| Formula | Space group | Functional | Remark | Energy of formation [eV per atom] | experiment |
|---|---|---|---|---|---|
| HgZn2MgSTe3 | Amm2 | DFT-r2SCAN | - | -0.62 | - |
| tI32-BaGe3 | - | WC | doubtful: it includes the strain energy of another functional's geometry | -0.43 | - |
| Fe4MnSc | F-43m | DFT-PBEsol | - | -0.07 | - |
| In5AgY | P4/mmm | DFT-r2SCAN | - | -0.29 | - |
| CdMgTe2 | Cm | SOGGA | - | -0.53 | - |
| Ba4SbAsH2 | Imma | DFT-r2SCAN | - | -1.08 | - |
| AlB2-type ZrB2 | P6/mmm | SevenNet-0 (machine-learned potential) | - | -0.98 | formation enthalpy = -322.6 kJ/mol (C32, 298 K) |
| Sn6InCu3Au2 | P-3m1 | DFT-HSE06 | doubtful: it includes the strain energy of another functional's geometry | -0.03 | - |
| Ga2In3MgO8 | Imm2 | DFT (LDA) | doubtful: it includes the strain energy of another functional's geometry | -2.05 | - |
| Pb7S5SeTe | Imm2 | DFT-PBEsol | - | -0.51 | - |
| BiLa3O3 | C2/m | DFT-HSE06 | - | -2.91 | - |
| IrMo2ReTa4 | Pmmm | vdW-DF3-opt1 | doubtful: it includes the strain energy of another functional's geometry | -0.38 | - |
| benitoite-type BaSi4O9 | - | DFT (LDA) | doubtful: it includes the strain energy of another functional's geometry | -3.25 | - |
| Au3Co2Hf3 | P-62m | N12 | doubtful: it includes the strain energy of another functional's geometry | -0.51 | - |
| AlGa2Co3 | P4/mmm | r2SCAN+rVV10 | doubtful: it includes the strain energy of another functional's geometry | -0.31 | - |
| ZrI2Cl | Amm2 | rVV10 | - | -1.51 | - |
| TiHf3P5 | Cm | DFT-PBEsol | - | -1.06 | - |
| HfSc5N6 | C2/m | DFT-r2SCAN | - | -2.21 | - |
| Au8PdMg2 | C2/m | r2SCAN+rVV10 | doubtful: it includes the strain energy of another functional's geometry | -0.33 | - |
| SnHgLa4AgMg | Pmmm | DFT-r2SCAN | - | -0.45 | - |
| Cu3MgO4 | Cmmm | DFT-r2SCAN | doubtful: the cell's symmetry or starting geometry may have kept it from a lower structure | -1.20 | - |
| Cu5Rh | R32 | DFT-HSE06 | doubtful: it includes the strain energy of another functional's geometry | 0.02 | - |
| CrMn5 | Amm2 | BEEF-vdW | doubtful: it includes the strain energy of another functional's geometry | 0.14 | - |
| W3VN4 | Imm2 | r2SCAN+SOC | - | -0.49 | - |